First-principles data

When the first intermediate in the aqueous cleavage of the Si-Ge bond of SiH(OH)2-GeH3 (a cluster model of SiGe) by F⁻ with NH4⁺ (3 further explicit waters, etchant at 1 mol/L, its parts already together, associative path; at this point: adduct) is calculated with ωB97M-V/SMD//B3LYP-D4, the Si-Ge Wiberg bond order (bond to the leaving group) is 0.88, the intrinsic atomic orbital charge on the central Si is 1.31 e, the intrinsic atomic orbital charge on the leaving Ge is 0.11 e and the Si-F Wiberg bond order (new bond) is 0.39. We ran ωB97M-V/SMD//B3LYP-D4 on the first intermediate in the aqueous cleavage of the Si-Ge bond of Si(OH)3-GeH3 (a cluster model of SiGe) by F⁻ with NH4⁺ (3 further explicit waters, etchant at 1 mol/L, its parts already together, associative path; at this point: adduct) and found that its Si-Ge Wiberg bond order (bond to the leaving group) is 0.84, its intrinsic atomic orbital charge on the central Si is 1.60 e, its intrinsic atomic orbital charge on the leaving Ge is 0.08 e and its Si-F Wiberg bond order (new bond) is 0.41. We ran ωB97M-V/SMD//B3LYP-D4 on the first intermediate in the aqueous cleavage of the Si-Ge bond of Si(OH)3-GeH3 (a cluster model of SiGe) by water (helped by H3PO4) (3 further explicit waters, etchant at 1 mol/L, associative path; at this point: adduct) and found that its Si-Ge Wiberg bond order (bond to the leaving group) is 0.89, its intrinsic atomic orbital charge on the central Si is 1.52 e and its intrinsic atomic orbital charge on the leaving Ge is 0.15 e.